Simulation summary

At the r²SCAN+rVV10 level, indium antimonide (110) [F$\bar{4}$3m] on sodium chloride (100) [Fm$\bar{3}$m] shows a work of separation (WoS) of 0.172 J m-2, a shortest nearest-neighbor distance across the interface of 3.32 angstrom and an interface dipole barrier of 0.0656 eV.
At the r²SCAN+rVV10 level, Mo0.75W0.25Se2 on HfNI shows a binding energy per unit area of 16.4 meV/Å², an interfacial distance of 3.67 angstrom and an interfacial dipole step ΔV of 0.0948 eV.
According to r²SCAN+rVV10, scandium diboride (10$\bar{1}$1) [P6/mmm] on gallium arsenate (01$\bar{1}$2) [P3$_{1}$21] has a shortest nearest-neighbor distance across the interface of 1.37 angstrom.
According to r²SCAN+rVV10, P4/nmm NdSF(001) on Fm-3m BaTe(100) has a work of separation (WoS) of 0.358 J m-2, a shortest nearest-neighbor distance across the interface of 3.22 angstrom and an interface dipole barrier of 0.451 eV.
At the r²SCAN+rVV10 level, I4/mmm Bi2O2Te(101) on Pnnm InS(010) shows a work of separation (WoS) of 0.304 J m-2, a shortest nearest-neighbor distance across the interface of 3.09 angstrom and an interface dipole barrier of -0.917 eV.
According to r²SCAN+rVV10, Pm-3m TbZn(110) on Im-3m V(110) has a work of separation (WoS) of 3.15 J m-2, a shortest nearest-neighbor distance across the interface of 2.67 angstrom and a ΔΦ (TbZn relative to V) of -1.34 eV.
According to r²SCAN+rVV10, SrAgP(10$\bar{1}$4) [P6$_{3}$/mmc] on tellurium(10$\bar{1}$0) [P3$_{1}$21] has a work of separation (WoS) of 0.912 J m-2, a shortest nearest-neighbor distance across the interface of 2.53 angstrom and an interface dipole barrier of -1.57 eV.
According to r²SCAN+rVV10 with HSE06 band edges, the calcium selenide (100) [Fm$\bar{3}$m]/lead sulfide (100) [Fm$\bar{3}$m] heterojunction has a hole barrier from CaSe into PbS of -0.950 eV and an electron barrier from PbS into CaSe of 1.45 eV.